TlRu(SO4)2 (R-3, rhombohedral); hybrid DFT (HSE06); maximum magnitude of the atomic-sphere moment μ(Ru) 0.66 Bohr magnetons
CsIrHBr6 (P1, triclinic); hybrid DFT (HSE06); maximum magnitude of the atomic-sphere moment μ(Ir) 0.53 Bohr magnetons
Co8O2(AsO6)(AsO4)2 (C2/m, monoclinic); hybrid DFT (HSE06); maximum magnitude of the atomic-sphere moment μ(Co) 2.65 Bohr magnetons
Mg2CoBr6 (P-31m); hybrid DFT (HSE06); maximum magnitude of the atomic-sphere moment μ(Co) 2.69 Bohr magnetons
CrTiWO6 (P42nm, tetragonal); hybrid DFT (HSE06); maximum magnitude of the atomic-sphere moment μ(Cr) 2.48 Bohr magnetons; maximum magnitude of the atomic-sphere moment μ(W) 0.43 Bohr magnetons
VO2Te (C2/m, monoclinic); hybrid DFT (HSE06); maximum magnitude of the atomic-sphere moment μ(V) 1.78 Bohr magnetons
Cs2TaI5Cl (I4mm, tetragonal); hybrid DFT (HSE06); maximum magnitude of the atomic-sphere moment μ(Ta) 0.53 Bohr magnetons
Pr4CuO7 (C2/m, monoclinic); hybrid DFT (HSE06) (remark: 4f moments left out); maximum magnitude of the atomic-sphere moment μ(Cu) 0.64 Bohr magnetons